Calculated properties

| compound | space group | case | method | remark | highest zone-center phonon frequency [cm⁻¹] |
|---|---|---|---|---|---|
| ordered In₀.₅Ga₀.₅N | P3m1 | at 3 GPa | r2SCAN meta-GGA | without LO-TO splitting | 678 |